DFT results

Task: estimate the r2SCAN+rVV10 result for indium(101) deposited on N-terminated molybdenum mononitride (11−20).
Answer: work of interfacial separation per unit area 0.90 J/m^2, work of adhesion (capped at twice the metal surface energy) 0.90 J/m^2, wetting angle θ 41 deg and interfacial distance 1.59 Å

Task: estimate the r2SCAN+rVV10 with HSE06 band edges result for tetragonal AlGaAs₂(100) [zincblende (110)] with a hexagonal ZrNi₃(10-10) overlayer (remark: this method failed a lab check: a barrier's change between two metals on one substrate).
Answer: n-type Schottky barrier 0.86 eV and p-type Schottky barrier 0.89 eV

Q: What does r2SCAN+rVV10 with HSE06 band edges give for trigonal barium magnesium niobate (0001) with a monoclinic molybdenum dioxide (100) overlayer (remark: this method failed a lab check: a barrier's change between two metals on one substrate)?
A: The n-type Schottky barrier is 2.16 eV and the p-type Schottky barrier is 2.10 eV.

Q: What does r2SCAN+rVV10 give for cubic zirconium nitride (100) with an orthorhombic AlGaN₂(010) overlayer (remark: this method missed its lab check)?
A: The static relative permittivity of the film normal to the interface is 8.77.